a pair of neutral Al and Rb atoms in vacuum (lowest state found, V(r)/(Z_1Z_2e²/4πε_0r)) was studied in scalar-relativistic r2SCAN (remark: not checked against measurements), where its screening function (1.8 Å apart) equals 0.00165, its screening function (2 Å apart) equals 0.000945, its screening function (2.2 Å apart) equals 0.000500, its screening function (2.4 Å apart) equals 0.000207, its screening function (2.6 Å apart) equals 1.4e-05 and its screening function (2.8 Å apart) equals -0.000106.
A Zn atom (bonded to 4 O; 3.90 Å from the defect) at an O vacancy holding one H (charge +1; as H on metal; the missing O was bonded to 2 In and 2 Zn; nearest metals Zn at 1.9 Å, In at 2.1 Å, In at 2.5 Å, Zn at 3.0 Å and Ga at 3.4 Å) in In-Ga-Zn oxide (amorphous, 1:1:2 metal atomic ratio) was studied in r2SCAN (remark: such values missed their lab check; a learned potential made the glass), where its quadrupole coupling C_Q of ⁶⁷Zn equals -5.8 MHz and its field-gradient asymmetry η equals 0.10.
Within PBEsol, S substituting for Si at the coincidence interface of tetragonal MoSi2(110) with bcc Ta(110) (interfacial solute density of one atom per 1.06 nm², 3:7 surface cells in coincidence at 24.7°, tantalum layer strained by 1.4% and -3.1%) (remark: the same calculation in r2SCAN missed its lab check; an idealized interface, with no sites tried inside the Ta; the conductor would break within itself first) is found to have a Rice-Wang change in the work of separation per solute atom (negative if embrittling) (solute on the MoSi2 fracture surface) of -0.91 eV.
Within RPBE//rev-vdW-DF2, the loss of one Cl atom from adsorbed SiH2Cl to the Ni/Si-terminated NiSi(111) surface, leaving SiH2* and Cl* (remark: not checked against measurements) is found to have a reaction energy (each species adsorbed separately) of -0.47 eV.
Within scalar-relativistic r2SCAN, an isolated pair of neutral Li and Se atoms (lowest electronic state found, classical scattering by the repulsive part of the potential, by centre-of-mass energy) (remark: not checked against measurements) is found to have a momentum-transfer cross section (at 100 eV) of 1.76 Å², a momentum-transfer cross section (at 300 eV) of 0.901 Å², a momentum-transfer cross section (at 1000 eV) of 0.359 Å² and a momentum-transfer cross section (at 3000 eV) of 0.134 Å².
Within ωB97M-V/SMD//B3LYP-D4 with no outer waters, the ligand-exchange equilibrium [TiO(H2O)5]²⁺ + C6H8O7 ⇌ [Ti(C6H7O7)(OH)(H2O)3]²⁺ + 2 H2O in water (ligand, in any protonation state: citrate) (remark: not checked against measurements, and ωB97M-V/SMD's mean absolute error on binding constants is 8.1 log units) is found to have a log10 of the equilibrium constant at 25 °C of 0.0 and a standard Gibbs energy of reaction at 25 °C of 0.2 kJ/mol.
the transition state of the gas-phase silylation SiHCl3 + SiHCl3 → SiHCl2SiCl3 + HCl (singlet reaction channel) was studied in ωB97X-D3(BJ), where its magnitude of the imaginary frequency equals 1036 cm-1, its Si-H distance (additional bond between the two reactants) equals 1.70 Å, its Si-H Mayer bond order (additional bond between the two reactants) equals 0.28, its Cl-Si distance (additional bond between the two reactants) equals 3.39 Å, its Cl-Si Mayer bond order (additional bond between the two reactants) equals 0.13 and its total Hirshfeld charge on the first reactant's atoms equals -0.12 e.
tetragonal (P42/nmc) HfO2 with Ce on 12.5% of the cation sites (clamped to the polar phase's (001) plane at 0% biaxial strain, in its own lowest orientation, one quasi-random Hf28Ce4O64 cell) was studied in r2SCAN (remark: not checked against measurements; the tetragonal cell is distorted, and is tetragonal only on average), where its calculated band gap (counting any defect levels) equals 2.36 eV.